DFT results

Task: estimate the r2SCAN+rVV10 result for KTlI4 (I4mm).
Answer: volume 43 Å³ per atom

Task: estimate the DFT (r2SCAN) result for Ni₃Mg₇O₁₀ (Fdd2).
Answer: net magnetic moment 0.1 μB per atom

Task: estimate the DFT (r2SCAN) result for ScNbCN (R3m).
Answer: density 6.00 g/cm³, energy above competing phases 137 meV/atom, cohesive energy 6.98 eV/atom and states at Fermi level 0.34 per eV per atom

Q: What does DFT (r2SCAN) give for MoZnN₂ (P6₃mc)?
A: The shear modulus is 112 GPa and the Young's modulus is 294 GPa.

Task: estimate the r2SCAN (on a learned potential's structures, which DFT didn't relax again where its forces were small, with any size correction from that potential's own relaxations) result for SiC (Pmc21) (ion: Cu, by: interstitial, directions: 3).
Answer: migration barrier for interstitial Cu in all three directions 3.38 eV

Q: What does DFT (LDA) give for a (112̄1) slab of TcTiSi (P6̄2m)?
A: The surface energy is 2.8 J/m².

Task: estimate the DFT (r2SCAN) result for Nb₂Hf₄KN₉ (C2).
Answer: density 7.05 g/cm³, energy above competing phases 30 meV/atom and cohesive energy 6.63 eV/atom

Q: What does DFT (r2SCAN) give for NiPd2Si3 (Pnma)?
A: The shear modulus is 73 GPa and the Young's modulus is 192 GPa.

Q: What does the study of a defect (r2SCAN, against HSE06's band edges) give for the Ag interstitial in chalcopyrite zinc silicon nitride?
A: The defect's formation energy in mid-gap, under the growth that favours it is 6.26 eV and the mid-gap cost of interstitial Ag from its element is 6.26 eV.

Q: What does DFT (r2SCAN) give for Ni₃MgLi₂O₈ (R3̄m)?
A: The shear modulus is 71 GPa and the Young's modulus is 178 GPa.

Task: estimate the hybrid DFT (HSE06) result for Ca₃GeS₄ (Pmmn).
Answer: calculated least direct gap 3.04 eV and density 2.93 g/cm³

Q: What does DFT (r2SCAN) give for BaCuSi (P63/mmc)?
A: The shear modulus is 23 GPa and the Young's modulus is 61 GPa.

Q: What does optB86b-vdW give for PbBi2O4 (R-3m)?
A: The calculated band gap is 2.1 eV.

Task: estimate the r2SCAN+rVV10 result for cubic perovskite NbBaO₃.
Answer: calculated band gap 0.0 eV

Q: What does r2SCAN+D4 give for TeSeO₅ (P1̄)?
A: The bulk modulus is 38 GPa.

Q: What does r2SCAN+rVV10 give for a (011) slab of Ca₄As₂O (Pnma)?
A: The ionization potential is 3.3 eV.

Task: estimate the r2SCAN+U result for Ti₂Al₆La₂Li₆O₁₉ (R3̄).
Answer: density 4.30 g/cm³ and energy above competing phases 212 meV/atom

Task: estimate the DFT (r2SCAN) result for La₃NaO₅ (R3̄m).
Answer: volume 16 Å³ per atom

Task: estimate the DFT (r2SCAN) result for a (101) slab of ordered Hf₀.₅Zr₀.₅O₂ (I4₁/a).
Answer: surface energy 1.5 J/m²

Q: What does r2SCAN+DMFT at 600 K, paramagnetic give for VSbO₃ (Pnma) (double counting: following, kelvin: 600)?
A: The paramagnet's gap by DMFT is 1.2 eV, the paramagnet's largest lasting local moment along one axis by DMFT is 1.95 μB and the largest instantaneous local moment along one axis by DMFT is 2.14 μB.

Q: What does r2SCAN+rVV10 give for Cr₂Al₂O₉ (P3̄m1)?
A: The net magnetic moment is 0.0 μB per atom.

Task: estimate the r2SCAN+rVV10 result for ThPbI₆ (P3̄1c).
Answer: density 5.48 g/cm³, energy above competing phases 5 meV/atom and cohesive energy 3.42 eV/atom

Q: What does DFT (r2SCAN) give for BeGeAs2 (I-42d)?
A: The density is 4.86 g/cm³, the energy above competing phases is -66 meV/atom and the cohesive energy is 3.60 eV/atom.

Task: estimate the hybrid DFT (HSE06) result for ordered Cs₀.₅K₀.₅Si (I4₁/acd).
Answer: calculated band gap 1.8 eV